Computed values

HSE06 predicts that a gallium-on-nitrogen antisite in wurtzite GaN (charge +3, spin 1/2, about Cs symmetry, nucleus: Ga with 2 N at 2.13 Å and 3 Ga at 2.38 to 2.39 Å, part of the defect and with the most spin) (remark: this charge is never the stable one; the isotropic part lacks core polarization) has a ⁶⁹Ga principal hyperfine coupling constant (smallest in magnitude) of 301 MHz, a ⁶⁹Ga principal hyperfine coupling constant (second largest in magnitude) of 302 MHz and a largest-magnitude principal value of the ⁶⁹Ga hyperfine tensor of 678 MHz.